Computed values

Compound; Space group; System; experiment; Method; Computed maximum bandgap in the neighbourhood of the Fermi energy [eV]; Computed gap between the highest occupied and lowest unoccupied levels [eV]
ordered Hf₀.₂₅Zr₀.₇₅O₂; Pmm2, #25; Hf(Zr)× center (site 1 of 2), 24-atom host supercell; -; PBE; 4.241; 4.241
SnSe₂; -; two-dimensional crystal; -; HSE03; 1.257; 1.257
TiO₂; P6₂22, #180; -; TiO2 (phase not stated): band gap = 3.12 eV (300 K); HSE06; 5.076; 5.076
GeSb₂Se₂Te₂; R3m, #160; V(Sb)× center (site 2 of 2), 28-atom host supercell; -; LDA; 0.450; 0.000